First-principles data

compound & space group & case & theory & remark & result \\
\hline
FeMoV$_{3}$Ti$_{3}$ & #146 & 1:1 superlattice & WC & - & electronic density of states near the Fermi level (within about 0.4 eV) 1.221 states/eV per atom \\
In4SeS & Amm2 & - & r2SCAN+SOC & - & electronic density of states near the Fermi level (within about 0.4 eV) 0.239 states/eV per atom \\
CuRhTa & #107 & - & r2SCAN & - & electronic density of states near the Fermi level (within about 0.4 eV) 0.647 states/eV per atom \\
Fe2CoGa4 & I4/mmm & - & r2SCAN & doubtful: the average over energy may be far from the value at the Fermi level itself, and can even change the other way & electronic density of states near the Fermi level (within about 0.4 eV) 0.543 states/eV per atom \\
C15 ZrMn2 & Fd-3m & - & LDA & - & electronic density of states near the Fermi level (within about 0.4 eV) 1.373 states/eV per atom; degree of spin polarisation around E$_{F}$ 10.28 %; max. atomic spin moment m$_{s}$ 0.418 Bohr magnetons \\
GaNi$_{2}$SrSi & #129 & - & MS-B86bl & - & electronic density of states near the Fermi level (within about 0.4 eV) 0.662 states/eV per atom \\
SnCo$_{2}$Mn$_{4}$Si & #115 & 1:1 superlattice & PBEsol & doubtful & electronic density of states near the Fermi level (within about 0.4 eV) 0.815 states/eV per atom; degree of spin polarisation around E$_{F}$ 48.17 %; max. atomic spin moment m$_{s}$ 3.006 Bohr magnetons \\
CoPt$_{2}$Mo & #63 & - & optB88-vdW & - & electronic density of states near the Fermi level (within about 0.4 eV) 1.053 states/eV per atom; degree of spin polarisation around E$_{F}$ -14.60 %; max. atomic spin moment m$_{s}$ 0.613 Bohr magnetons \\
titanium & #191 & - & vdW-DF-cx & - & electronic density of states near the Fermi level (within about 0.4 eV) 1.208 states/eV per atom \\
PdNbTa & #127 & 1:1 superlattice & LDA & - & electronic density of states near the Fermi level (within about 0.4 eV) 0.922 states/eV per atom \\
Zn$_{3}$Ta & #187 & - & PBEsol & - & electronic density of states near the Fermi level (within about 0.4 eV) 0.507 states/eV per atom \\
CrMoB3 & C2/m & 2 + 2 superlattice & r2SCAN & - & electronic density of states near the Fermi level (within about 0.4 eV) 0.436 states/eV per atom; degree of spin polarisation around E$_{F}$ 23.53 %; max. atomic spin moment m$_{s}$ 1.843 Bohr magnetons \\
TaNbMo8 & P4/n & 2 + 2 superlattice & r2SCAN & - & electronic density of states near the Fermi level (within about 0.4 eV) 0.497 states/eV per atom \\
Cu3C & R-3c & - & PBEsol & - & electronic density of states near the Fermi level (within about 0.4 eV) 0.494 states/eV per atom \\
Zr6SnPb & P-3m1 & 2 + 2 superlattice & PBEsol & - & electronic density of states near the Fermi level (within about 0.4 eV) 0.965 states/eV per atom \\
Ta2SnMoS6Se2 & Pm & 2 + 2 superlattice & rev-vdW-DF2 & - & electronic density of states near the Fermi level (within about 0.4 eV) 0.459 states/eV per atom \\
Ta3Fe & Cmcm & - & HSE06 & - & electronic density of states near the Fermi level (within about 0.4 eV) 0.543 states/eV per atom \\
CoRuIrMgC & #25 & 4:4 superlattice & HSE03 & - & electronic density of states near the Fermi level (within about 0.4 eV) 0.389 states/eV per atom \\
GaAlCo$_{4}$Nb$_{2}$ & #123 & 1:1 superlattice & r2SCAN+SOC & - & electronic density of states near the Fermi level (within about 0.4 eV) 0.246 states/eV per atom; max. atomic spin moment m$_{s}$ 1.154 Bohr magnetons; maximum absolute local orbital moment 0.031 Bohr magnetons \\
AlGa$_{2}$Ni$_{2}$ & #164 & - & LDA & - & electronic density of states near the Fermi level (within about 0.4 eV) 0.276 states/eV per atom \\
Ti2In & Cmcm & - & r2SCAN & - & electronic density of states near the Fermi level (within about 0.4 eV) 0.951 states/eV per atom \\
YRh & P63/mmc & - & r2SCAN+rVV10 & - & electronic density of states near the Fermi level (within about 0.4 eV) 0.399 states/eV per atom \\
Ir$_{2}$VTa & #123 & 1:1 superlattice & TPSS & - & electronic density of states near the Fermi level (within about 0.4 eV) 0.852 states/eV per atom \\
Ca4Pt4ZnCd & Pmmm & 1 + 1 superlattice & r2SCAN & - & electronic density of states near the Fermi level (within about 0.4 eV) 0.370 states/eV per atom \\